Calculated properties

According to r²SCAN, tetragonal Ba2 Pt1 Rh3 Sn4 in P-4m2 has an Im ε_inter at ħω = 0.5 eV of 70, an Im ε_inter at ħω = 0.75 eV of 54, an Im ε_inter at ħω = 1 eV of 31, an Im ε_inter at ħω = 1.25 eV of 21, an Im ε_inter at ħω = 1.5 eV of 14 and an Im ε_inter at ħω = 2 eV of 11.
According to r²SCAN, MgCu4Zn2 in I4/mmm has an Im ε_inter at ħω = 3 eV of 8.4 and an Im ε_inter at ħω = 5 eV of 4.1.
According to r²SCAN, YScRuSi2 in I-4m2 has an Im ε_inter at ħω = 0.5 eV of 24, an Im ε_inter at ħω = 0.75 eV of 19, an Im ε_inter at ħω = 1 eV of 14, an Im ε_inter at ħω = 1.25 eV of 20, an Im ε_inter at ħω = 1.5 eV of 21 and an Im ε_inter at ħω = 2 eV of 22.
According to r²SCAN, V4MoMn in P4/mmm has an Im ε_inter at ħω = 3 eV of 24 and an Im ε_inter at ħω = 5 eV of 11.
At the r²SCAN level, hexagonal Al1 C3 Zr4 in P6_3/mmc shows an Im ε_inter at ħω = 0.5 eV of 37, an Im ε_inter at ħω = 0.75 eV of 27, an Im ε_inter at ħω = 1 eV of 23, an Im ε_inter at ħω = 1.25 eV of 21, an Im ε_inter at ħω = 1.5 eV of 19 and an Im ε_inter at ħω = 2 eV of 19.
At the r²SCAN level, orthorhombic Ca3 Ru1 in Pnma shows an Im ε_inter at ħω = 3 eV of 7.5 and an Im ε_inter at ħω = 5 eV of 2.4.
At the r²SCAN+rVV10 level, orthorhombic Ag1 Bi3 in Imm2 shows an Im ε_inter at ħω = 3 eV of 13 and an Im ε_inter at ħω = 5 eV of 5.0.
According to r²SCAN, tetragonal Dy1 Ge1 Ti1 in P4/nmm has an Im ε_inter at ħω = 0.5 eV of 16, an Im ε_inter at ħω = 0.75 eV of 16, an Im ε_inter at ħω = 1 eV of 16, an Im ε_inter at ħω = 1.25 eV of 22, an Im ε_inter at ħω = 1.5 eV of 18 and an Im ε_inter at ħω = 2 eV of 19.
According to r²SCAN, trigonal Ag1 Am1 P2 Zn1 in P3m1 has an Im ε_inter at ħω = 0.5 eV of 15, an Im ε_inter at ħω = 0.75 eV of 8.0, an Im ε_inter at ħω = 1 eV of 3.8, an Im ε_inter at ħω = 1.25 eV of 6.5, an Im ε_inter at ħω = 1.5 eV of 7.7 and an Im ε_inter at ħω = 2 eV of 6.4.
At the r²SCAN level, Ti2Zn2C in R-3m shows an Im ε_inter at ħω = 0.5 eV of 36, an Im ε_inter at ħω = 0.75 eV of 46, an Im ε_inter at ħω = 1 eV of 57, an Im ε_inter at ħω = 1.25 eV of 60, an Im ε_inter at ħω = 1.5 eV of 45 and an Im ε_inter at ħω = 2 eV of 26.
According to r²SCAN, CaAg2In5 in Immm has an Im ε_inter at ħω = 3 eV of 11 and an Im ε_inter at ħω = 5 eV of 2.4.
At the r²SCAN level, tetragonal Rh3 Sc2 Zr1 in P4/mmm shows an Im ε_inter at ħω = 3 eV of 7.9 and an Im ε_inter at ħω = 5 eV of 14.
At the r²SCAN level, monoclinic La1 S4 Sr1 Y2 in P2/m shows an Im ε_inter at ħω = 0.5 eV of 35, an Im ε_inter at ħω = 0.75 eV of 12, an Im ε_inter at ħω = 1 eV of 4.2, an Im ε_inter at ħω = 1.25 eV of 2.1, an Im ε_inter at ħω = 1.5 eV of 1.5 and an Im ε_inter at ħω = 2 eV of 1.9.
According to r²SCAN, hexagonal Au1 S2 Ta1 in P6_3/mmc has an Im ε_inter at ħω = 3 eV of 7.2 and an Im ε_inter at ħω = 5 eV of 9.8.
At the r²SCAN level, La4Ir2Cu in C2/m shows an Im ε_inter at ħω = 3 eV of 11 and an Im ε_inter at ħω = 5 eV of 7.7.
At the r²SCAN level, trigonal Al1 Au6 Y2 in P-3m1 shows an Im ε_inter at ħω = 0.5 eV of 81, an Im ε_inter at ħω = 0.75 eV of 69, an Im ε_inter at ħω = 1 eV of 52, an Im ε_inter at ħω = 1.25 eV of 39, an Im ε_inter at ħω = 1.5 eV of 30 and an Im ε_inter at ħω = 2 eV of 13.